{"formula": "NaCl-type scandium monoselenide", "xc": "phonons alone in r2SCAN, at 300 K", "mean free path of conduction electrons at 300 K with the r2SCAN meta-GGA [nm]": 1.8}